formula & case & functional & remark & log10 of the reaction rate per free site (s⁻¹) from the gas phase at 1 Torr and 100 °C & log10 of the reaction rate per free site (s⁻¹) from the gas phase at 1 Torr and 200 °C & log10 of the reaction rate per free site (s⁻¹) from the gas phase at 1 Torr and 300 °C & log10 of the reaction rate per free site (s⁻¹) from the gas phase at 1 Torr and 400 °C & lg(k/s⁻¹) for passage over the barrier from the adsorbed state at 100 °C & lg(k/s⁻¹) for passage over the barrier from the adsorbed state at 200 °C \\
\hline
non-crystalline SiO$_{2}$ bearing 4.1 surface OH groups per nm² & reaction O-H* + SiH3Me → O-SiH2Me* + H2 (first ligand exchange), cell area 1.45 nm² & transition-state theory on rev-vdW-DF2//r2SCAN+rVV10 & r2SCAN+rVV10 missed its lab check on barriers; one patch of a glass that a learned potential made & -10.9 & -8.4 & -6.7 & -5.5 & -6.9 & -3.1 \\